{"compound": "full-Heusler GeRu₂V", "method": "GGA-PBE", "ρ [g cm⁻³]": 9.89, "energy relative to competing phases [meV per atom]": -81, "cohesive energy [eV per atom]": 6.00, "N(E_F) [per eV per atom]": 0.71}